Computed values

Crystal  System  Functional  Remark  Result
fluorine-passivated Si(100)-2×1 surface with one fluorine atom on each dimer atom  etch step (*Si)2(*SiF)SiF + HF(g) → (*Si)2SiF2 + *SiHF (HF breaking the Si-Si dimer bond; doped with P; P in place of a subsurface Si, two bonds from the site), simulation box with 1.18 nm² in-plane area  r²SCAN+rVV10  a state is metallic, and so sensitive to the k-mesh  change in the cell's outward dipole (at the transition state, from the surface before the step) 0.17 e Å; Hirshfeld charge of the reacting F atom (at the transition state) -0.05 e; Hirshfeld charge of the reacting H atom (at the transition state) 0.12 e
a-SiO2 (4.1 OH/nm²)  etch step (*O)SiF3 + FNO(g) → *ONO + SiF4(g) (FNO breaking the last Si-O back bond; once the site has reacted with 2 HF), at the Si atom initially coordinated to three F at 1.56, 1.57 and 1.57 Å and one O at 1.60 Å, breaking the 1.60 Å bond, 1.45 nm² supercell  r²SCAN+rVV10  one patch of a glass that a learned potential made; one site of one small amorphous model; the surface is metastable, as it has a lower form  change in the cell's outward dipole (after the step, with any gaseous product gone, from the surface before the step) 0.03 e Å